{"formula": "an N vacancy near the interface of SiO2 on Si3N4", "case": "2.4 Å into the amorphous Si3N4 from interface 2, at a site bonded to 3 Si", "xc": "r2SCAN meta-GGA", "remark": "one site in one model; the same calculation in HSE06 missed its lab check", "(+1/0) charge transition level above the VBM of amorphous Si₃N₄ [eV]": 1.62, "(0/-1) charge transition level above the VBM of amorphous Si₃N₄ [eV]": 2.12}
{"formula": "amorphous SiO₂ after drying, with 1.4 free OH/nm² and exposed, strained Si centers", "case": "surface O atom (bonded to 3 Si; 3.7 Å below the adsorbate-free surface's top heavy atom) beside reacted CO2 (inserted into a surface Si-O bond), surface coverage 0.69 nm⁻²", "xc": "HSE06 ΔSCF on r2SCAN+rVV10 geometries", "remark": "its lab check passed, but had no case like this; one small patch, and a learned potential made the glass; the surface is metastable, as it has a lower form; other products may be lower", "EB(O 1s) (adsorbate-free surface E_vac = 0, calibrated to one experimental line) [eV]": 539.04, "O 1s relative binding energy (substrate line set to zero) [eV]": 0.88}
{"formula": "beta-Si3N4", "sg": "P63/m", "case": "Cr on Si's site, charge -1, spin 3/2, about Cs symmetry, nucleus: N with 2 Si at 1.68 Å and 1 Cr at 1.89 Å, 1.89 Å from the atom with the most spin", "xc": "r2SCAN on HSE06 geometries", "CQ(¹⁴N) [MHz]": -1.83, "net unpaired spin inside the atomic Voronoi polyhedron [electrons]": 0.038}
{"formula": "RuAl(110) (clean surface)", "case": "Mo atom (bonded to 6 F, and to Ru of the surface) of intact adsorbed MoF6, surface coverage 1.00 nm⁻²", "xc": "r2SCAN+rVV10", "remark": "partly dissociated, with a bond stretched by over 18%; at best metastable, as a reacted form is lower", "shortest Mo–F bond [Å]": 1.88, "maximum bond distance r_max(Mo–F) [Å]": 2.26, "molybdenum–ruthenium bond distance to the surface [Å]": 2.30, "height z (z = 0 at the top heavy atom of the adsorbate-free surface) [Å]": 1.9}